DFT results

PET-MAD-S 1.6 (machine-learned potential) run on Mg3Pb5S7Se (R3m) finished: volume = 23.5 Å^3/atom
PBEsol run on monoclinic InSc3O6 (indium scandium oxide) (Cm, #8), +1.2% biaxial strain parallel to (010) finished: volume = 12.5 Å^3/atom